{"formula": "ordered Na0.5Li0.5Ta0.5Nb0.5O3", "sg": "No. 146", "xc": "SevenNet-l3i5+D3(BJ) (machine-learned potential)", "elastic constant C44 [GPa]": 43.04, "Poisson's ratio (Hill average)": 0.287, "longitudinal speed of sound in a polycrystal [km/s]": 5.565, "transverse speed of sound in a polycrystal [km/s]": 3.044, "elastic Debye temperature [K]": 447.8}
{"formula": "Ga4TeSeS2", "sg": "P3m1", "xc": "PET-MAD-S 1.6+D3(BJ) (machine-learned potential)", "elastic constant C44 [GPa]": 10.88}
{"formula": "Ca3Zr3In2N2", "sg": "No. 115", "xc": "PET-MAD-S 1.6 (machine-learned potential)", "elastic constant C44 [GPa]": 60.28}
{"formula": "SnAs", "sg": "Fm-3m", "case": "on the lattice of SnSb", "xc": "LDA", "elastic constant C44 [GPa]": 23.67, "Poisson's ratio (Hill average)": 0.151, "longitudinal speed of sound in a polycrystal [km/s]": 3.274, "transverse speed of sound in a polycrystal [km/s]": 2.099, "elastic Debye temperature [K]": 226.0}
{"formula": "Tl2CO", "sg": "No. 156", "xc": "SevenNet-l3i5 (machine-learned potential)", "elastic constant C44 [GPa]": 23.26, "Poisson's ratio (Hill average)": 0.335, "longitudinal speed of sound in a polycrystal [km/s]": 3.257, "transverse speed of sound in a polycrystal [km/s]": 1.621, "elastic Debye temperature [K]": 203.3}
{"formula": "ordered Cd0.5Zn0.5Te", "sg": "No. 122", "xc": "MACE-MPA-0 (machine-learned potential)", "elastic constant C44 [GPa]": 23.43, "Poisson's ratio (Hill average)": 0.324, "longitudinal speed of sound in a polycrystal [km/s]": 3.345, "transverse speed of sound in a polycrystal [km/s]": 1.708, "elastic Debye temperature [K]": 177.5}
{"formula": "HgBe4Te5", "sg": "No. 82", "xc": "PET-OMat-S (machine-learned potential)", "elastic constant C44 [GPa]": 38.68, "Poisson's ratio (Hill average)": 0.257, "longitudinal speed of sound in a polycrystal [km/s]": 3.958, "transverse speed of sound in a polycrystal [km/s]": 2.264, "elastic Debye temperature [K]": 256.2}
{"formula": "Pt3CoAl4", "sg": "No. 146", "xc": "PET-OMat-S (machine-learned potential)", "elastic constant C44 [GPa]": 73.43, "Poisson's ratio (Hill average)": 0.312, "longitudinal speed of sound in a polycrystal [km/s]": 5.005, "transverse speed of sound in a polycrystal [km/s]": 2.614, "elastic Debye temperature [K]": 359.4}
{"formula": "LaScPb", "sg": "I4/mmm", "xc": "PET-OMAD-S (machine-learned potential)", "elastic constant C44 [GPa]": 8.15}
{"formula": "MnFePt6", "sg": "No. 225", "xc": "GGA-PBE", "elastic constant C44 [GPa]": 109.1, "largest spin moment on one atom [μB]": 3.794, "Poisson's ratio (Hill average)": 0.323, "longitudinal speed of sound in a polycrystal [km/s]": 4.380, "transverse speed of sound in a polycrystal [km/s]": 2.242, "elastic Debye temperature [K]": 302.9}
{"formula": "NiHgAsBr", "sg": "No. 156", "xc": "SevenNet-l3i5 (machine-learned potential)", "remark": "doubtful: it relaxed to a cell whose proportions differ from the given one's by over 8%", "elastic constant C44 [GPa]": 8.92, "Poisson's ratio (Hill average)": 0.432, "longitudinal speed of sound in a polycrystal [km/s]": 3.138, "transverse speed of sound in a polycrystal [km/s]": 1.089, "elastic Debye temperature [K]": 128.7}
{"formula": "InBPSb", "sg": "No. 160", "case": "keeping the InBPAs lattice", "xc": "GGA-PBEsol", "elastic constant C44 [GPa]": 25.15, "Poisson's ratio (Hill average)": 0.348, "longitudinal speed of sound in a polycrystal [km/s]": 5.469, "transverse speed of sound in a polycrystal [km/s]": 2.641, "elastic Debye temperature [K]": 330.1}
{"formula": "RuRhAgAl", "sg": "F-43m", "xc": "GGA-PBE", "elastic constant C44 [GPa]": 97.29, "Drude plasma energy (mean over directions) [eV]": 4.246, "resistivity times mean free path, ρλ (mean over directions) [10⁻¹⁶ Ω m²]": 8.694, "Poisson's ratio (Hill average)": 0.353, "longitudinal speed of sound in a polycrystal [km/s]": 5.218, "transverse speed of sound in a polycrystal [km/s]": 2.486}
{"formula": "AgAl3", "sg": "No. 221", "case": "keeping the CuAl3 lattice", "xc": "GGA-PBEsol", "elastic constant C44 [GPa]": 31.48, "Poisson's ratio (Hill average)": 0.371, "longitudinal speed of sound in a polycrystal [km/s]": 6.152, "transverse speed of sound in a polycrystal [km/s]": 2.787, "elastic Debye temperature [K]": 380.9}
{"formula": "ordered Mg0.5Zn0.5SnO3", "sg": "No. 146", "xc": "MACE-MPA-0 (machine-learned potential)", "elastic constant C44 [GPa]": 43.07, "Poisson's ratio (Hill average)": 0.326, "longitudinal speed of sound in a polycrystal [km/s]": 6.132, "transverse speed of sound in a polycrystal [km/s]": 3.113, "elastic Debye temperature [K]": 456.4}
{"formula": "ordered Sr0.5Ca0.5NbO3", "sg": "No. 123", "xc": "MACE-MPA-0 (machine-learned potential)", "elastic constant C44 [GPa]": 41.51}